{"formula": "zinc-blende GaP", "sg": "F-43m", "case": "Mg on Ga's site next to a vacancy of P, charge +2, atom: Ga with 3 P at 2.29 to 2.30 Å, 2.9 Å from the defect", "xc": "r2SCAN ΔSCF", "remark": "such values missed their lab check, which had only other elements; one k-point can split like atoms by about 0.3 eV", "binding-energy shift of the Ga 2p photoemission peak from its position in the defect-free material [eV]": 1.13, "Ga 2p initial-state CLS vs. defect-free bulk [eV]": 1.25, "core-hole screening component of the gallium 2p XPS chemical shift vs. the defect-free crystal [eV]": -0.12}
{"formula": "amorphous In-Ga-Zn oxide (In:Ga:Zn = 2:1:3)", "case": "Ga atom (neighbours O at 1.86, 1.89, 1.89 and 1.93 Å; H at 1.82 Å; nearest metal Zn at 2.87 Å; 1.82 Å from the defect) at an O vacancy with two H 3.6 and 3.9 Å away (charge +2; as one H on metal and a hydroxyl; the missing O was bonded to 1 In and 3 Zn; the metals nearest to the vacant site are Zn at 1.7 Å, Zn at 2.2 Å, Zn at 2.2 Å, In at 2.5 Å and Zn at 3.0 Å)", "xc": "HSE06 ΔSCF on r2SCAN geometries", "remark": "not checked against measurements; a learned potential made the glass; without the cell's charged background, about 0.2 eV higher per unit of positive charge", "XPS chemical shift ΔE_b of the Ga 2p level relative to its mean in the defect-free film [eV]": -0.05}
{"formula": "a-Al2O3-coated a-InGaZnO4", "case": "Ga atom (bonded to 6 O at 1.88 to 2.11 Å; bonded to the added O; 5.4 Å into the amorphous InGaZnO4 from the interface) at interstitial O (charge -2; 6.4 Å into the amorphous InGaZnO4 from the interface) in a stack", "xc": "PBEsol ΔSCF on HSE06 geometries", "remark": "atoms' shifts narrowly missed their lab check; one small model of the interface; includes a wider rearrangement of the stack", "Ga 2p core-level shift with respect to the mean binding energy in the interior of a-InGaZnO4 without the defect [eV]": -0.82, "initial-state (IS) core-level shift ΔE_IS of Ga 2p, with the mean binding energy inside the defect-free amorphous InGaZnO4 taken as zero [eV]": -0.88, "total minus initial-state Ga 2p BE shift, both measured from the mean line inside the amorphous InGaZnO4 with the defect absent [eV]": 0.06}
{"formula": "amorphous gallium-zinc oxide (2:1 Ga:Zn)", "case": "Ga atom (neighbours O at 1.83, 1.83 and 1.94 Å; H at 1.60 Å; nearest metal Zn at 2.80 Å; 1.6 Å from the defect) at an O vacancy holding one H (charge +1; as H on metal; the missing O was bonded to 2 Ga and 2 Zn; nearest metals Ga at 2.2 Å, Zn at 2.4 Å, Ga at 2.4 Å, Zn at 2.6 Å and Ga at 3.5 Å)", "xc": "HSE06 ΔSCF on r2SCAN geometries", "remark": "not checked against measurements; a learned potential made the glass; without the cell's charged background, about 0.2 eV higher per unit of positive charge", "XPS chemical shift ΔE_b of the Ga 2p level relative to its mean in the defect-free film [eV]": -0.02}
{"formula": "amorphous indium-gallium oxide (1:5 In:Ga)", "case": "Ga atom (neighbours O at 1.83, 1.84 and 1.87 Å; H at 1.62 Å; nearest metal Ga at 3.08 Å; 1.62 Å from the defect) at interstitial H (charge -1; as H on metal; nearest metals Ga at 1.6 Å, In at 2.0 Å, In at 3.3 Å, Ga at 3.4 Å and Ga at 3.5 Å)", "xc": "r2SCAN ΔSCF", "remark": "not checked against measurements; a learned potential made the glass; usually not the lowest form at this charge; without the cell's charged background, about 0.2 eV higher per unit of positive charge", "XPS chemical shift ΔE_b of the Ga 2p level relative to its mean in the defect-free film [eV]": -0.19}
{"formula": "amorphous indium-gallium oxide (1:1 In:Ga)", "case": "metal with a share of the trapped electrons at interstitial H (charge -1; with two electrons trapped on metals)", "xc": "r2SCAN ΔSCF", "remark": "not checked against measurements; a learned potential made the glass; without the cell's charged background, about 0.2 eV higher per unit of positive charge; some sites may ionize in a larger cell; most sites include a lasting rearrangement of the glass; most sites are probably less stable than at charge +1", "average Ga 2p chemical shift at 11 gallium sites from the mean gallium binding energy in the defect-free film [eV]": -0.60, "minimum Ga 2p core-level binding-energy shift over 11 Ga sites (relative to the Ga mean in the defect-free film) [eV]": -1.21, "Ga 2p core-level binding energy shift relative to the Ga average in the defect-free film (maximum over 11 sites where the atom is Ga) [eV]": -0.18}
{"formula": "amorphous gallium-zinc oxide (1:2 Ga:Zn)", "case": "Ga atom (with a share of the trapped electrons; neighbours O at 1.91, 1.93 and 2.00 Å; nearest metal Zn at 2.47 Å; 1.42 Å from the defect) at an O vacancy (charge 0; the missing O was bonded to 1 Ga and 3 Zn; nearest metals Ga at 1.4 Å, Zn at 2.0 Å, Zn at 2.4 Å, Zn at 2.5 Å and Ga at 3.4 Å)", "xc": "r2SCAN ΔSCF", "remark": "not checked against measurements; a learned potential made the glass; includes a lasting rearrangement of the glass", "XPS chemical shift ΔE_b of the Ga 2p level relative to its mean in the defect-free film [eV]": -0.66}
{"formula": "amorphous In-Ga-Zn oxide (In:Ga:Zn = 1:2:1)", "case": "Ga atom (neighbours O at 1.82, 1.89 and 1.94 Å; H at 1.60 Å; nearest metal Zn at 3.19 Å; 1.6 Å from the defect) at an O vacancy holding one H (charge -1; as H on metal; the missing O was bonded to 1 In, 1 Ga and 1 Zn; nearest metals Ga at 1.8 Å, Zn at 2.1 Å, In at 2.6 Å, Zn at 3.0 Å and Ga at 3.2 Å)", "xc": "LAK ΔSCF on r2SCAN geometries", "remark": "not checked against measurements; a learned potential made the glass; it may ionize in a larger cell; metals trap two of the electrons, and in HSE06 such forms are almost never as stable as charge +1; without the cell's charged background, about 0.2 eV higher per unit of positive charge", "XPS chemical shift ΔE_b of the Ga 2p level relative to its mean in the defect-free film [eV]": 0.27}